{"compound": "α-cristobalite SiO2(101) surface with 4.9 F atoms per nm²", "system": "C atom (bonded to 3 H and Al; one of 2 alike) of intact adsorbed AlMe2(OiPr), coverage 0.61 × 10¹⁴ cm⁻²", "method": "PBEsol ΔSCF on r²SCAN+rVV10 geometries", "remark": "its lab check passed, but had no case like this", "E_B(C 1s) (adsorbate-free surface E_vac = 0, calibrated to one experimental line) [eV]": 289.61}
{"compound": "bare amorphous HfO2 substrate", "system": "C atom (bonded to 3 H and O) of intact adsorbed MeOH, coverage 0.84 × 10¹⁴ cm⁻²", "method": "HSE06 ΔSCF on r²SCAN+rVV10 geometries", "remark": "its lab check passed, but had no case like this; one small patch, and a learned potential made the glass; at best metastable, as a reacted form is lower", "E_B(C 1s) (adsorbate-free surface E_vac = 0, calibrated to one experimental line) [eV]": 292.22}
{"compound": "hydroxylated hexagonal La2O3(0001) surface at a coverage of 10.0 OH nm⁻²", "system": "C atom (in C6H18N3Ti; bonded to 3 H and N; one of 6 alike) of the adsorbed product of the step O-H* + Ti(NMe2)4 → O-Ti(NMe2)3* + HNMe2, coverage 0.83 × 10¹⁴ cm⁻²", "method": "HSE06 ΔSCF on r²SCAN+rVV10 geometries", "remark": "its lab check passed, but had no case like this; one of several forms of this termination; the surface is metastable, as it has a lower form; the product may have lower forms; a little less sure, as it converged slowly", "E_B(C 1s) (adsorbate-free surface E_vac = 0, calibrated to one experimental line) [eV]": 289.33}
{"compound": "bare (111)-oriented copper surface", "system": "C atom (in C4O4W; bonded to O and W; one of 2 alike) of the adsorbed product of the step W(CO)5* → W(CO)4* + CO* (earlier: W(CO)6 dissociates at its bond to CO), coverage 1.14 × 10¹⁴ cm⁻²", "method": "PBEsol ΔSCF on r²SCAN+rVV10 geometries", "remark": "its lab check passed, but had no case like this; the product may have lower forms", "C 1s core-level binding energy relative to E_F (calibrated against one experimental peak) [eV]": 285.51}
{"compound": "bare (111)-oriented iridium surface", "system": "C atom (bonded to 3 H and N; one of 4 alike) of intact adsorbed W(NtBu)2(NMe2)2, coverage 0.63 × 10¹⁴ cm⁻²", "method": "r²SCAN ΔSCF on r²SCAN+rVV10 geometries", "remark": "its lab check passed, but had no case like this", "C 1s core-level binding energy relative to E_F (calibrated against one experimental peak) [eV]": 284.87}
{"compound": "clean (010) surface of β-Ga2O3", "system": "C atom (in C4H12NSi; bonded to 3 H and N; 2.3 Å above the adsorbate-free surface's top heavy atom) of reacted SiMe2(NMe2)2 (split into C4H12NSi (on Ga and O) and C2H6N (on Ga)), coverage 0.73 × 10¹⁴ cm⁻²", "method": "PBEsol ΔSCF on r²SCAN+rVV10 geometries", "remark": "its lab check passed, but had no case like this; the surface is metastable, as it has a lower form; other products may be lower", "E_B(C 1s) (adsorbate-free surface E_vac = 0, calibrated to one experimental line) [eV]": 291.27}
{"compound": "bare m-ZrO2(-111) surface", "system": "C atom (bonded to 3 H and N; C-N 1.43 Å; one of 7 alike) of intact adsorbed Sn(NMe2)4, coverage 0.75 × 10¹⁴ cm⁻²", "method": "PBEsol ΔSCF on r²SCAN+rVV10 geometries", "remark": "its lab check passed, but had no case like this", "E_B(C 1s) (adsorbate-free surface E_vac = 0, calibrated to one experimental line) [eV]": 290.07}
{"compound": "bare Si0.5Ge0.5(100), with buckled dimers (p(2×2))", "system": "C atom (bonded to 2 H, C and S) of intact adsorbed EtSH, coverage 0.82 per nm²", "method": "PBEsol ΔSCF on r²SCAN+rVV10 geometries", "remark": "its lab check passed, but had no case like this; one random arrangement of the alloy; less sure, as electrons probably drifted into a level that the hole pulls down", "E_B(C 1s) (adsorbate-free surface E_vac = 0, calibrated to one experimental line) [eV]": 290.54}
{"compound": "bare (101) surface of anatase TiO2", "system": "C atom (in C3H7O; bonded to H, O and 2 C) of the adsorbed product of the step Ti(OiPr)4 → Ti(OiPr)3* + OiPr*, coverage 0.86 × 10¹⁴ cm⁻²", "method": "r²SCAN ΔSCF on r²SCAN+rVV10 geometries", "remark": "its lab check passed, but had no case like this; the product may have lower forms", "E_B(C 1s) (adsorbate-free surface E_vac = 0, calibrated to one experimental line) [eV]": 291.66}
{"compound": "clean (0001) surface of β-Si3N4", "system": "C atom (bonded to 3 F and C; one of 2 alike) of intact adsorbed hexafluoroacetylacetone (enol), coverage 0.67 × 10¹⁴ cm⁻²", "method": "PBEsol ΔSCF on r²SCAN+rVV10 geometries", "remark": "its lab check passed, but had no case like this; the surface is metastable, as it has a lower form; at best metastable, as a reacted form is lower", "E_B(C 1s) (adsorbate-free surface E_vac = 0, calibrated to one experimental line) [eV]": 297.43}
{"compound": "bare amorphous Al2O3 substrate", "system": "C atom (bonded to 2 H, O and C) of intact adsorbed EtOH, coverage 0.90 × 10¹⁴ cm⁻²", "method": "PBEsol ΔSCF on r²SCAN+rVV10 geometries", "remark": "one small patch, and a learned potential made the glass; at best metastable, as a reacted form is lower", "E_B(C 1s) (adsorbate-free surface E_vac = 0, calibrated to one experimental line) [eV]": 293.15}
{"compound": "bare (110)-oriented tungsten surface", "system": "C atom (in C5H13O2Si; bonded to 3 H and C) of reacted Si(nPr)(OMe)3 (split into C5H13O2Si (on W) and CH3O (on W)), coverage 0.67 × 10¹⁴ cm⁻²", "method": "r²SCAN ΔSCF on r²SCAN+rVV10 geometries", "remark": "its lab check passed, but had no case like this; other products may be lower; the hole is probably overscreened in this small cell; a charge-transfer final state, so the main line may lie higher", "C 1s core-level binding energy relative to E_F (calibrated against one experimental peak) [eV]": 285.38}
{"compound": "Ru(0001) surface with a monolayer of hydrogen adsorbed at fcc hollow sites", "system": "C atom (in C16H41HfN4, which has no bond to the surface; bonded to 3 H and C; one of 8 alike) of reacted Hf(NEt2)4 (turned into C16H41HfN4 (with H from the slab, with no bond to the surface)), coverage 0.63 × 10¹⁴ cm⁻²", "method": "RPBE ΔSCF on r²SCAN+rVV10 geometries", "remark": "its lab check passed, but had no case like this; other products may be lower; the hole is probably overscreened in this small cell", "C 1s core-level binding energy relative to E_F (calibrated against one experimental peak) [eV]": 285.31}